N_O defect near the interface between amorphous Al$_2$O$_3$ and the amorphous InGa$_3$Zn$_2$O$_8$ beneath it, distance from interface 1 into the amorphous InGa$_3$Zn$_2$O$_8$: 6.3 Å
functional: DFT-HSE06
remark: one site in one model; includes a wider rearrangement of the stack; an unsure charge correction; this method missed its lab check
transition level above valence band of amorphous InGa3Zn2O8 (+5/+4): 1.84 eV

first transition state in the aqueous cleavage of the Si-N bond of Si(OSi(OH)3)(OH)2-NHSiH3 (a cluster model of nitride with silica on it) by OH⁻ with N(CH3)4⁺, 3 further explicit waters, etchant at 1 mol/L, its parts already together, associative path; at this point: Si-O forms and H transfer
functional: ωB97M-V/SMD//B3LYP-D4
Si-N Wiberg bond order (bond to the leaving group): 0.76
intrinsic atomic orbital charge on the central Si: 1.82 e
intrinsic atomic orbital charge on the leaving N: -1.18 e
Si-O Wiberg bond order (forming bond): 0.34

AlF$_3$, F primary knock-on atom (PKA), α-AlF$_3$ structure, PKA bonded to 2 Al, 176-atom cell, T = 0 K, PKA direction [-0.74 -0.26 1 0.58], 97° off the closest bond direction, path passing 0.1 Å from the F atom 2.9 Å downstream, one run with E$_{PKA}$ = 24.8 eV
functional: DFT-r2SCAN
remark: not checked against measurements
potential energy over the perfect crystal's (at the trajectory's highest frame): 16.08 eV

interstitial O defect in the near-interface region of an Al$_2$O$_3$/4H-SiC(0001) stack, C-face 4H-SiC(000-1)/Al$_2$O$_3$ interface 2, 5.0 Å on the 4H-SiC side, 1 C + 2 Si coordination for charge +2, 3 Si coordination for charge -2
functional: DFT-HSE06
remark: one site in one model; involves a charge that breaks a bond of the interface's own; this method missed its lab check
transition level above valence band of amorphous Al2O3 (-1/-2): 5.52 eV
transition level below conduction band of amorphous Al2O3 (-1/-2): -0.08 eV

reaction SiH$_2$I$_2$* → SiH$_2$I* + I* on Ni-terminated δ-Ni$_2$Si(100) (axes b < a < c) precovered with 2.9 CH$_2$CHCH$_2$ per nm², periodic surface cell of 1.05 square nanometres
functional: optB88-vdW//rev-vdW-DF2
remark: the same calculation in rev-vdW-DF2 missed its lab check on clean surfaces' barriers; the layer rearranges into a higher form than its reference, and a lower one may exist; the barrier may be too high, as the path starts above the reactants' lowest state; the saddle has no imaginary mode on a rigid slab; the barrier may be too low, as DFT didn't follow the whole path
reverse activation barrier from the separately adsorbed products: 1.64 eV

hydroxylated monoclinic HfO2(-111), with 2.3 terminal OH, 2.3 bridging OH and 2.3 H2O per nm², surface Hf atom (bonded to 6 O, and to N of the adsorbate; 1.9 Å below the adsorbate-free surface's top heavy atom) beside intact adsorbed pyridine, coverage 0.76 per nm²
functional: r2SCAN on r2SCAN+rVV10 geometries
Bader charge of Hf (ground state): 2.66 e
Bader charge of Hf (with the core hole, counting its charge): 2.80 e

B on Si's site near the interface of Si3N4 on Si(001), 3.8 Å into the Si from interface 1
functional: HISS
remark: one site in one model; shallow levels aren't counted
stable charge across the gap of Si: -1 e

a shorted capacitor of polar (Pca21) Hf0.5Zr0.5O2 (111) between Ru(0001) electrodes, 6 cation planes thick, ordered alloy, hcp Ru strained to fit the film, single domain, polarization counted from cubic fluorite, with Ga in place of all the outermost cations and 1/2 O removed for each outermost cation at its top interface, polarized toward the top interface
functional: PBEsol on r2SCAN+rVV10 geometries
remark: the same calculation in HSE06 missed its lab check; an interface reacted
electron barrier (interface that the polarization points away from): 1.60 eV
electron barrier (interface that the polarization points toward): 2.38 eV
hole barrier (interface that the polarization points away from): 2.42 eV
hole barrier (interface that the polarization points toward): 1.64 eV

quartz (SiO$_2$) (#154), Ga–Li complex (Ga$_{\mathrm{Si}}$–Li$_{\mathrm{i}}$), charge -1, spin 1/2, about C1 symmetry, nucleus: O with 1 Si at 1.57 Å and 1 Ga at 1.88 Å, 1.88 Å from the atom with the most spin
functional: PBEsol on HSE06 geometries
remark: this charge is never the stable one; the sign means little, as η is near 1
quadrupole coupling eQVzz/h of ¹⁷O: -3.08 MHz

pristine Cu(100), Si atom (in SiH2; bonded to 2 H, and to 4 Cu of the surface) of reacted SiH2I2 (split into SiH2 (on Cu) and 2 × I (on Cu)), at a coverage of 0.99/nm²
functional: RPBE ΔSCF on r2SCAN+rVV10 geometries
remark: its lab check passed, but had no case like this; other products may be lower
core-level Si 2p3/2 binding energy (from the Fermi level, calibrated to one measured line): 99.15 eV

elementary step CHC* + O* → C2* + OH* on Ir(100)
functional: optB88-vdW//rev-vdW-DF2
remark: not checked against measurements
reaction energy (each species adsorbed separately): 0.69 eV

interstitial oxygen close to the interface of a HfO$_2$/SiO$_2$ bilayer on (001)-oriented Si$_{0.5}$Ge$_{0.5}$ biaxially strained to the Si lattice constant, 0.1 Å into the amorphous SiO$_2$ from interface 1, the upper (001) face of Si$_{0.5}$Ge$_{0.5}$, bound to 2 silicon atoms in charge 0 and 2 in charge -2
functional: HISS
remark: one site in one model; the defect moves or rebonds away from this site; not converged with the cell's size; the same calculation in HSE06 missed its lab check
effective correlation energy U (charge -1): -1.16 eV